Computed values

Ca3Sb2S4Te2 (R-3m), +1.5% biaxial strain in the (0001) plane, other dimensions held / HSE06+D3(BJ) / theoretical band gap: 1.33 eV
Y$_{2}$CuAgSn (Amm2), at 6 GPa / PET-OMAD-S (machine-learned potential) / lowest optical phonon at the zone centre (negative if imaginary): 91.44 cm⁻¹